Simulation summary

1. gas-phase reaction SnCl3(NHMe) → SnCl3 + NHMe: PBE0-D3(BJ) Sn-N internuclear distance to the outgoing ligand in the undissociated reactant 1.993 Å, total WMBO to the leaving ligand 0.85, relaxed force constant of the cleaved bond, before cleavage 277 N/m, Bader charge of the leaving ligand in the reactant -0.43 e, ΔE_elec for dissociation into unrelaxed fragments 271 kJ/mol